formula  symmetry  theory  mean force-constant self-term for Li [N/m]  mean force-constant self-term for V [N/m]  mean force-constant self-term for P [N/m]  mean force-constant self-term for O [N/m]
LiVPO<sub>4</sub>  Cmcm, no. 63  r2SCAN+U  67  222  1016  342